Simulation summary

r2SCAN meta-GGA predicts that a Ga dangling bond (backed by three N) with added OH near the interface of SiO2 on the polar faces of GaN (0.7 Å into the GaN from interface 1, the Ga face, (0001), of GaN against SiO2) (remark: one site in one model; shallow levels aren't counted; a lower structure may be missing; the passivant also bonds to other atoms; its depth differs with its charge) has a thermodynamically stable charge state for all Fermi levels in the GaN gap of 0.00 e.

r²SCAN on r²SCAN+rVV10 geometries predicts that one H2O molecule in a-MgSiO3 (remark: not checked against measurements; a learned potential made the glass; for the intact gas, which may also react with the glass) has a solution energy at the most stable site (relative to the free gas, negative if bound, median of 5 cells) of -1.23 eV.